DFT results

When the band of the umbrella of CH3 bonded to N (4 modes per cell) at the reacting site after the step O-SiMe3* + SiH(NMe2)3 → O-SiH(NMe2)2* + SiMe3(NMe2) (earlier: SiMe3(NMe2) binds at O-H and loses NMe2 as HNMe2) on Q³ α-cristobalite SiO₂(101) surface (4.9 SiOH nm⁻²) (computational cell 1.6 nm² in area) is calculated with rev-vdW-DF2 (remark: such values missed their lab check in r2SCAN+rVV10; the product may have lower forms), the harmonic wavenumber (intensity-weighted mean) is 1408 cm-1.